compound	system	theory	remark	result
subsurface interstitial C under the Al-terminated Al3Ti(110) surface	1.4 C atoms/nm², most stable site up to 2.15 Å deep	rev-vdW-DF2	-	height h of C above the top atoms of the bare surface -2.56 Å; distance between C and the closest Al atom 2.02 Å; distance between C and the closest Ti atom 2.02 Å; Bader charge on C -2.69 e
subsurface interstitial C under the Ni/Si-terminated NiSi(010) surface	axes b < a < c, 1.7 C atoms/nm², most stable site 2.15 to 4.3 Å deep	rev-vdW-DF2	metastable, as a structure with a displaced host atom lies lower	height h of C above the top atoms of the bare surface -2.92 Å; distance between C and the closest Si atom 1.85 Å; distance between C and the closest Ni atom 1.94 Å; Bader charge on C -1.93 e